{"formula": "In2SeS2", "sg": "#109", "case": "(100) surface", "xc": "r²SCAN", "γ_surf [J/m2]": 0.48}
{"formula": "BeGa2Se4", "sg": "I-42m", "case": "(103) surface", "xc": "r²SCAN+rVV10", "γ_surf [J/m2]": 0.58}
{"formula": "tungsten nitride W5N8", "sg": "#194", "case": "(10-14) surface", "xc": "r²SCAN", "γ_surf [J/m2]": 1.47}
{"formula": "LiSbTe2", "sg": "R-3m", "case": "(0001) surface", "xc": "r²SCAN", "remark": "may be polar", "γ_surf [J/m2]": 0.50}
{"formula": "MgBaH3Cl", "sg": "#62", "case": "(110) surface", "xc": "r²SCAN", "γ_surf [J/m2]": 0.33}
{"formula": "Ga-Sn-Bi compound Ga2SnBi2", "sg": "#139", "case": "(001) surface", "xc": "RPBE", "γ_surf [J/m2]": 0.15}
{"formula": "LaBr2Cl", "sg": "P21/m", "case": "(10-1) surface", "xc": "r²SCAN+rVV10", "γ_surf [J/m2]": 0.26}
{"formula": "TbCo2P", "sg": "Pnma", "case": "(011) surface, no spin", "xc": "r²SCAN", "remark": "perhaps lowered by a distortion", "γ_surf [J/m2]": 1.50}